Simulation summary

amorphous SiO2 with a methylated surface, used as a model of SiOCH, having 2.8 Si-CH3 and 1.4 OH per square nanometer, (ethylcyclopentadienyl)(pyrrolyl)ruthenium adsorbed on a full inhibitor layer of acetic acid (bound by AcOH + OH* → C2H3O2* + H2O; 0.7 per nm²), 1.45 nm² cell | transition-state theory on rev-vdW-DF2//r2SCAN+rVV10 (remark: not checked against measurements; one patch of a glass that a learned potential made; the slab may have a lower form; with estimated vibrations) | common logarithm of k_des in s⁻¹ for the molecularly adsorbed species leaving intact at 150 °C: 12.2
Ru (0001), bare, bis(ethylcyclopentadienyl)ruthenium adsorbed on a full inhibitor layer of hexanethiol (bound by HexSH → C6H13S* + ½ H2; 5.7 per nm²), less one molecule per cell,, 1.57 nm² cell | transition-state theory on optB88-vdW//r2SCAN+rVV10 (remark: not checked against measurements; with estimated vibrations) | common logarithm of k_des in s⁻¹ for the molecularly adsorbed species leaving intact at 150 °C: 10.6 | common logarithm of k_des in s⁻¹ for the molecularly adsorbed species leaving intact at 250 °C: 12.1 | common logarithm of k_des in s⁻¹ for the molecularly adsorbed species leaving intact at 350 °C: 13.0